According to DFT (r2SCAN), PbIrSr (space group P4/nmm, #129) (at 4 GPa) has a cell volume per atom of 24.9 A^3/atom.

According to DFT (PBEsol), Ag5CoAl4 (space group P4/mmm) has a DOS near EF (about ±0.2 eV) of 0.542 states/eV per atom, a spin polarization around the Fermi energy of -35.37 % and a maximum local spin moment of 1.369 μ_B.

Experiment gives CoPt (phase not stated) at ambient pressure a band gap of 0 eV (metallic, no gap). At the DFT (r2SCAN) level, CoPt (space group Pmma) (at 20 GPa) shows a calculated band gap of 0.00 eV.

According to hybrid DFT (HSE06), AgHg2GaS2Se2 (space group Cm) has an enthalpy of formation of -0.38 eV/atom.

At the DFT (PBEsol) level, Sr3SiS (space group Pm-3m, #221) shows an enthalpy of formation of -0.79 eV/atom.

In experiments on CdGeAs2 (chalcopyrite, I-42d), the density is 5.6 g/cm³ (pycnometric). At the DFT (r2SCAN) level, CdGeAs2 (cadmium germanium arsenide) (space group Ama2, #40) shows a crystallographic density Dx of 5.405 g/cm³, an average distance from each atom to its closest neighbor of 2.474 angstrom, a lattice constant a of 8.421 angstrom, a unit cell dimension b of 8.428 angstrom, a unit cell dimension c of 11.60 angstrom and a mean Ge-site bond distance (CN = 4) of 2.500 angstrom.

According to DFT (r2SCAN), PtCa8 (space group Fm-3m, #225) has a cell volume per atom of 39.5 A^3/atom.

At the DFT (PBEsol) level, InBPSb (space group P2221, #17) shows a cell volume per atom of 21.0 A^3/atom.